Simulation summary

full-Heusler Li2TlBi(331); r2SCAN+rVV10; surface energy 0.51 J/m2
cinnabar (HgS) (P3221), Li on Hg's site; the study of a defect (r2SCAN+rVV10, against HSE06's band edges, with one trapped carrier's self-interaction removed); formation energy of the defect with the Fermi level at mid-gap, under growth conditions that favour it 0.46 eV
K2TiTeO6 (P-31c); r2SCAN+rVV10; atomic volume 14.5 Å3/atom
Fe4AlSi3 (P4/mmm), zinc interstitial (Zn_i); r²SCAN (remark: with one Fe atom pushed out of its site, with the framework broken); interstitial zinc binding energy -7.51 eV
K4UO5 (P-1); r²SCAN; bulk modulus B0 44 GPa
ZnTa2N4 (Fd-3m); r²SCAN; modulus of elasticity in shear 128 GPa; elastic modulus 322 GPa
CaSiTeO6 (P312); G0W0@r2SCAN; calculated difference between the direct and fundamental G0W0 band gaps without excitonic effects 0.30 eV
Bi2Se3 (Pnma); the study of doping limits (r2SCAN+rVV10, against HSE06's band edges); n-type doping limit below the conduction band minimum 0.05 eV; E_pin(p-type) − E_VBM 0.21 eV; larger of the doping-limit offsets EC − E_lim(n) and E_lim(p) − EV 0.21 eV
Ta2CuGa3 (P63/mmc), compare: mixture; RPBE; volume calculated with the RPBE functional 15.37 Å3/atom; ΔEf (RPBE) -0.180 eV atom⁻¹
BiScO3 (R3c); r²SCAN; theoretical density 7.29 g/cm³; cohesive energy 5.49 eV atom⁻¹
ferroelectric perovskite CdTiO3 (Pna21); r²SCAN; formation energy of a surface O vacancy 3.85 eV
YPd8Cu4 (I4/mmm); r²SCAN; theoretical density 10.26 g/cm³; decomposition energy (negative if stable) 12 meV per atom; cohesive energy 4.37 eV atom⁻¹; electronic density of states at the Fermi level N(EF) 0.41 per eV per atom
Ba3CrO6 (Cmc21), (110) surface; r²SCAN; E_vac − E_CBM (semilocal DFT) 2.80 eV; IE (semilocal DFT) 3.74 eV
WGe2 (Pnma); r²SCAN; calculated band gap Eg 0.00 eV
GeSiS3 (P21/c); r²SCAN; atomic volume 24.6 Å3/atom
YBiTe3 (P21/m); r2SCAN+D4; bulk modulus B0 24 GPa